Calculated properties

At the r2SCAN meta-GGA level, Co2IrPd in R-3m shows a net spin moment of 1.2 μB per atom. According to r2SCAN meta-GGA, Ti2CrAu in P4/mmm has a ratio of absorption cross-section to particle volume for a small sphere suspended in water at wavelengths of 400 to 700 nm of 10 μm²/μm³ and a ratio of absorption cross-section to particle volume for a small sphere suspended in water at wavelengths of 700 to 1350 nm of 5.5 μm²/μm³. At the r2SCAN+rVV10 level, CsSbP2S7 in C2 shows a nearest-neighbour P–S distance of 2.02 Å, a nearest-neighbour Sb–S distance of 2.73 Å and a nearest-neighbour Cs–S distance of 3.57 Å. According to r2SCAN+rVV10, Ca3Bi2 in P-3m1 has an electron effective mass mn* (density of states) of 1.1 m_0, a CB effective density of states at 300 K of 3e+19 cm⁻³, an energy separation between the two lowest conduction bands of 0.60 eV, a hole mass of 0.32 m_0, a density-of-states mass md* for holes of 0.60 m_0 and an effective density of states at the valence band edge at 300 K of 1.2e+19 cm⁻³. At the r2SCAN+rVV10 level, 237Np Mössbauer spectroscopy of Ba2PdNpS6 in C2/m shows a chemical isomer shift of neptunium with respect to NpAl2 of -11 mm/s. At the r2SCAN meta-GGA level, HfZr2P2 in P4/mbm shows a spectral width of the indefinite-permittivity range of 0.00 eV and an average interband ε₂ between 800 and 2500 nm of 44. According to r2SCAN meta-GGA, La2Sn in Pnma has a Bader partial charge averaged over La sites of 0.91 e and a Bader partial charge averaged over Sn sites of -1.83 e. At the r2SCAN+rVV10 level, Sr2TeI2 in P-3m1 shows a nearest-neighbour Sr–I distance of 3.27 Å and a nearest-neighbour Sr–Te distance of 3.34 Å. According to r2SCAN+rVV10, Cs3CuCl4 in Pmn21 has a nearest-neighbour Cu–Cl distance of 2.23 Å and a nearest-neighbour Cs–Cl distance of 3.30 Å. At the r2SCAN shifted to the HSE06 gap level, TbBi2O4I in P4/mmm (remark: 4f levels left out) shows a theoretical absorption onset relative to the band gap of 0.53 eV, a threshold energy for direct absorption of 10 per micrometer of 3.54 eV, an α at 589 nm (direct transitions only) of 0.00 per μm and an ideal PCE at 0.5 μm absorber thickness (direct transitions only) of 6.9 %. According to r2SCAN meta-GGA, Nb12InSn3 in Pmmm has an electric field gradient Vzz at In of 0.51 ×10²¹ V/m², an In-site field-gradient asymmetry parameter of 0.84, a magnitude of the In quadrupole coupling constant of 9.45 MHz and a highest zero-field quadrupole resonance frequency of the In nuclei of 1.48 MHz. According to r2SCAN meta-GGA, Ni4Rh4Ga in I4/mmm has a ratio of absorption cross-section to particle volume for a small sphere suspended in water at wavelengths of 400 to 700 nm of 12 μm²/μm³ and a ratio of absorption cross-section to particle volume for a small sphere suspended in water at wavelengths of 700 to 1350 nm of 2.6 μm²/μm³.